## CsKNO8I (I-4m2)
DFT-LDA results
average volume per atom: 16 Å3/atom

## InScO3 (C2/m), (100) surface, 17.2 Å film
DFT-LDA results
theoretical energy gap: 2.0 eV

## tin(IV) sulfide (I-42d), (110) surface plane, 15.2 Å thick
GGA-PBE results
theoretical Eg^dir: 1.429 eV
observed: bulk SnS2 (CdI2 type (C6), P-3m1): smallest direct gap 2.88 eV (direct transition, optical absorption)

## Se2S (P1)
PBE+D3(BJ) results
theoretical density: 4.403 g cm⁻³
mean NN distance: 2.268 Å
average distance from Se to its 2 nearest neighbors: 2.351 Å
average distance from S to its 2 nearest neighbors: 2.269 Å